Calculated properties

NiGe(001) deposited on AlGa3N4(010) [wurtzite (11-20)]
functional: r2SCAN+rVV10
shortest distance across the interface: 1.95 Å
dipole potential step across the interface: -0.05 eV